- Sc3YLa3Se8 (No. 166): r2SCAN+rVV10 electric field gradient Vzz at Sc -0.42 ×10²¹ V/m², Sc-site field-gradient asymmetry parameter 0.46, magnitude of e²qQ/h at the Sc site 2.25 MHz, highest ν_NQR(Sc) 0.472 MHz
- Ru3Mn (No. 59): r2SCAN electric field gradient Vzz at Mn -0.54 ×10²¹ V/m², Mn-site field-gradient asymmetry parameter 0.68, magnitude of e²qQ/h at the Mn site 4.31 MHz, highest ν_NQR(Mn) 1.20 MHz
- FrMgBr3 (P63/mmc): r2SCAN+rVV10 electric field gradient Vzz at Fr 7.70 ×10²¹ V/m², Fr-site field-gradient asymmetry parameter 0.00, electric field gradient Vzz at Mg -0.16 ×10²¹ V/m², Mg-site field-gradient asymmetry parameter 0.00, magnitude of e²qQ/h at the Mg site 0.770 MHz, highest ν_NQR(Mg) 0.231 MHz
- C8H14N6S2Zn (No. 2): r2SCAN+rVV10 electric field gradient Vzz at Zn 7.46 ×10²¹ V/m², Zn-site field-gradient asymmetry parameter 0.32, magnitude of e²qQ/h at the Zn site 22.0 MHz, highest ν_NQR(Zn) 6.47 MHz
- Pd5LaCaSb2 (No. 123): r2SCAN electric field gradient Vzz at Ca 1.29 ×10²¹ V/m², Ca-site field-gradient asymmetry parameter 0.00, magnitude of e²qQ/h at the Ca site 1.28 MHz, highest ν_NQR(Ca) 0.273 MHz, electric field gradient Vzz at La -3.89 ×10²¹ V/m², La-site field-gradient asymmetry parameter 0.00
- Cs3La2CeSe6 (C2/m): r2SCAN+rVV10 electric field gradient Vzz at La 4.79 ×10²¹ V/m², La-site field-gradient asymmetry parameter 0.01, magnitude of e²qQ/h at the La site 23.9 MHz, highest ν_NQR(La) 5.11 MHz
- SrMg2Pt3 (P6/mmm): r2SCAN electric field gradient Vzz at Mg -2.56 ×10²¹ V/m², Mg-site field-gradient asymmetry parameter 0.00, magnitude of e²qQ/h at the Mg site 12.3 MHz, highest ν_NQR(Mg) 3.70 MHz
- TcSr2LiH6 (No. 164): r2SCAN electric field gradient Vzz at Li -0.32 ×10²¹ V/m², Li-site field-gradient asymmetry parameter 0.00, magnitude of e²qQ/h at the Li site 0.305 MHz, highest ν_NQR(Li) 0.153 MHz, electric field gradient Vzz at Sr 9.45 ×10²¹ V/m², Sr-site field-gradient asymmetry parameter 0.00
- Sc4Pd2Ag (R-3m): r2SCAN electric field gradient Vzz at Pd 1.69 ×10²¹ V/m², Pd-site field-gradient asymmetry parameter 0.00, magnitude of e²qQ/h at the Pd site 26.9 MHz, highest ν_NQR(Pd) 8.08 MHz, electric field gradient Vzz at Ag -0.34 ×10²¹ V/m², Ag-site field-gradient asymmetry parameter 0.00
- Bi3CaO6 (No. 148): r2SCAN electric field gradient Vzz at Bi 25.5 ×10²¹ V/m², Bi-site field-gradient asymmetry parameter 0.31, magnitude of e²qQ/h at the Bi site 261 MHz, highest ν_NQR(Bi) 43.1 MHz
- GdICl2 (No. 12): r2SCAN+rVV10 electric field gradient Vzz at Gd -4.10 ×10²¹ V/m², Gd-site field-gradient asymmetry parameter 0.18, magnitude of e²qQ/h at the Gd site 126 MHz, highest ν_NQR(Gd) 63.3 MHz, electric field gradient Vzz at I -12.6 ×10²¹ V/m², I-site field-gradient asymmetry parameter 0.09
- AgAlSe2O8 (No. 147): r2SCAN electric field gradient Vzz at Se -8.22 ×10²¹ V/m², Se-site field-gradient asymmetry parameter 0.00